Calculated properties

## film of chromium(110) on YLF(112)
r2SCAN+rVV10 with HSE06 band edges results
electron barrier: 3.65 eV

## bcc lithium(100) on an orthorhombic magnesium orthosilicate (100) substrate
r2SCAN+rVV10 with HSE06 band edges results
remark: this method failed a lab check: a barrier's change between two metals on one substrate
electron barrier: 1.25 eV
hole barrier: 5.53 eV

## P63/mmc Zr(0001) on R-3m Ba3P2O8(0001)
r2SCAN+rVV10 with HSE06 band edges results
remark: this method failed a lab check: a barrier's change between two metals on one substrate
electron barrier: 2.17 eV
hole barrier: 4.89 eV

## hexagonal niobium diboride (0001) on a cubic indium phosphide (111)B substrate
r2SCAN+rVV10 with HSE06 band edges results
remark: this method failed a lab check: a barrier's change between two metals on one substrate
electron barrier: 0.146 eV
hole barrier: 1.24 eV

## hexagonal carbon(0001) on a trigonal CaO2H2(0001) substrate
r2SCAN+rVV10 with HSE06 band edges results
remark: this method failed a lab check: a barrier's change between two metals on one substrate
electron barrier: 4.36 eV
hole barrier: 1.78 eV

## dizirconium silicide contact to silicon(110)
r2SCAN with HSE06 band edges results
electron barrier: 0.343 eV
hole barrier: 0.776 eV

## fcc copper(110) on a trigonal tellurium(10-10) substrate
r2SCAN+rVV10 with HSE06 band edges results
remark: this method failed a lab check: a barrier's change between two metals on one substrate
electron barrier: 0.0758 eV
hole barrier: 0.336 eV

## tetragonal molybdenum dioxide (101) on a cubic hafnium oxide (110) substrate, coincidence cell 2
r2SCAN+rVV10 with HSE06 band edges results
remark: this method failed a lab check: a barrier's change between two metals on one substrate
electron barrier: 1.70 eV
hole barrier: 3.73 eV

## P63/mmc V2AlC(0001) on I41/amd YVO4(110)
r2SCAN+rVV10 with HSE06 band edges results
remark: this method failed a lab check: a barrier's change between two metals on one substrate
electron barrier: 0.378 eV
hole barrier: 4.08 eV

## hexagonal titanium(0001) on a cubic carbon(111) substrate
r2SCAN+rVV10 with HSE06 band edges results
remark: this method failed a lab check: a barrier's change between two metals on one substrate
electron barrier: 4.20 eV
hole barrier: 1.10 eV

## cubic Ni3Ge(110) on a cubic indium oxide (110) substrate
r2SCAN+rVV10 with HSE06 band edges results
remark: this method failed a lab check: a barrier's change between two metals on one substrate
electron barrier: -0.103 eV
hole barrier: 2.71 eV

## Cu(111) on TeO2(101) (paratellurite structure)
r2SCAN+rVV10 with HSE06 band edges results
electron barrier: 1.52 eV

## R32 Ni3Se2(01-12) on R-3c Ba3W2O9(01-12)
r2SCAN+rVV10 with HSE06 band edges results
remark: this method failed a lab check: a barrier's change between two metals on one substrate
electron barrier: 2.14 eV
hole barrier: 2.78 eV

## R-3c LaCuO3(10-14) on Ama2 Sr2GeSe4(100), fit 2
r2SCAN+rVV10 with HSE06 band edges results
remark: this method failed a lab check: a barrier's change between two metals on one substrate
electron barrier: 1.99 eV
hole barrier: 0.646 eV

## fcc aluminum(100) on a tetragonal Ca2ZnN2(001) substrate
r2SCAN+rVV10 with HSE06 band edges results
remark: this method failed a lab check: a barrier's change between two metals on one substrate
electron barrier: 0.630 eV
hole barrier: 0.969 eV

## cubic MgAg(110) on a cubic zinc sulfide (110) substrate
r2SCAN+rVV10 with HSE06 band edges results
remark: this method failed a lab check: a barrier's change between two metals on one substrate
electron barrier: 1.24 eV
hole barrier: 2.16 eV

## hexagonal hafnium(10-11) on a monoclinic SrGa4O7(110) substrate, coincidence cell 3
r2SCAN+rVV10 with HSE06 band edges results
remark: this method failed a lab check: a barrier's change between two metals on one substrate
electron barrier: 0.126 eV
hole barrier: 4.25 eV

## tetragonal HfSiS(001) on a cubic indium phosphide (110) substrate
r2SCAN+rVV10 with HSE06 band edges results
remark: this method failed a lab check: a barrier's change between two metals on one substrate
electron barrier: 0.470 eV
hole barrier: 0.912 eV

## tetragonal tantalum dioxide (110) on a hexagonal lithium phosphide (0001) substrate
r2SCAN+rVV10 with HSE06 band edges results
remark: this method failed a lab check: a barrier's change between two metals on one substrate
electron barrier: -0.299 eV
hole barrier: 1.58 eV

## orthorhombic AuSn4(001) on an orthorhombic BaAu2P4(011) substrate
r2SCAN+rVV10 with HSE06 band edges results
remark: this method failed a lab check: a barrier's change between two metals on one substrate
electron barrier: 0.472 eV
hole barrier: 0.294 eV

## cubic LaNi2(100) on a tetragonal copper zinc germanium sulfide (001) substrate
r2SCAN+rVV10 with HSE06 band edges results
remark: this method failed a lab check: a barrier's change between two metals on one substrate
electron barrier: 1.02 eV
hole barrier: 0.646 eV

## tetragonal molybdenum disilicide (110) on a tetragonal AlInP2(100) [zincblende (110)] substrate
r2SCAN+rVV10 with HSE06 band edges results
remark: this method failed a lab check: a barrier's change between two metals on one substrate
electron barrier: 1.02 eV
hole barrier: 1.17 eV

## trigonal silicon ditelluride (0001) on a trigonal platinum disulfide (0001) substrate
r2SCAN+rVV10 with HSE06 band edges results
remark: this method failed a lab check: a barrier's change between two metals on one substrate
electron barrier: 0.383 eV
hole barrier: 0.817 eV

## orthorhombic trinickel boride (011) on a columbite magnesium niobate (110) substrate
r2SCAN+rVV10 with HSE06 band edges results
remark: this method failed a lab check: a barrier's change between two metals on one substrate
electron barrier: 1.59 eV
hole barrier: 3.59 eV

## rhombohedral Zr3O(10-11) on a fluorite-type mercuric fluoride (100) substrate
r2SCAN+rVV10 with HSE06 band edges results
remark: this method failed a lab check: a barrier's change between two metals on one substrate
electron barrier: -0.370 eV
hole barrier: 2.85 eV

## hexagonal chromium aluminum carbide (0001) on a tetragonal thorium oxysulfide (001) substrate
r2SCAN+rVV10 with HSE06 band edges results
remark: this method failed a lab check: a barrier's change between two metals on one substrate
electron barrier: -0.172 eV
hole barrier: 2.02 eV

## L12 trinickel silicide (100) on a cubic strontium titanate (100) substrate
r2SCAN+rVV10 with HSE06 band edges results
remark: this method failed a lab check: a barrier's change between two metals on one substrate
electron barrier: 0.435 eV
hole barrier: 2.90 eV

## bcc tungsten(111) on an ε-GaSe(0001) substrate
r2SCAN+rVV10 with HSE06 band edges results
remark: this method failed a lab check: a barrier's change between two metals on one substrate
electron barrier: 0.977 eV
hole barrier: 0.803 eV

## film of silver(001) on Pb-terminated lead titanate (100)
r2SCAN+rVV10 with HSE06 band edges results
electron barrier: 1.35 eV

## bcc niobium(110) on an orthorhombic barium zinc oxysulfide (110) substrate, coincidence cell 3
r2SCAN+rVV10 with HSE06 band edges results
remark: this method failed a lab check: a barrier's change between two metals on one substrate
electron barrier: 1.19 eV
hole barrier: 2.19 eV

## marcasite-type copper diselenide (010) on a tetragonal tin dioxide (101) substrate
r2SCAN+rVV10 with HSE06 band edges results
remark: this method failed a lab check: a barrier's change between two metals on one substrate
electron barrier: 0.0748 eV
hole barrier: 2.78 eV

## cubic Ba3SnO(100) on a tetragonal Ba2HfS4(001) substrate
r2SCAN+rVV10 with HSE06 band edges results
remark: this method failed a lab check: a barrier's change between two metals on one substrate
electron barrier: -0.962 eV
hole barrier: 2.59 eV